First-principles data

## 4H-SiC, C-site Cl paired with Si-site vanadium, 4H, charge state +1, S = 3/2, C(k) and Si(k) sites, approx. Cs symmetry
r²SCAN on HSE06 geometries results
net spin magnetization summed over all C sites: 0.33 electrons
net spin magnetization summed over all Cl sites: 0.06 electrons
net spin magnetization summed over all Si sites: 0.87 electrons
net spin magnetization summed over all V sites: 1.74 electrons

## hexagonal La2O3 (space group P-3m1), C on O's site, charge 0, spin 1, on the O site with 6 La at a mean 2.73 Å, about C2h symmetry
DFT-HSE06 results
net spin magnetization summed over all C sites: 1.61 electrons
net spin magnetization summed over all La sites: 0.22 electrons
net spin magnetization summed over all O sites: 0.17 electrons

## monoclinic ZrO2 (space group P21/c), O-site C paired with Zr-site Mg, 0 charge state, total spin 1, O site with 3 bonds to Zr averaging 2.09 Å, approximate point group C1
DD-PBE0 on HSE06 geometries results
net spin magnetization summed over all C sites: 1.19 electrons
net spin magnetization summed over all Mg sites: 0.02 electrons
net spin magnetization summed over all O sites: 0.52 electrons
net spin magnetization summed over all Zr sites: 0.27 electrons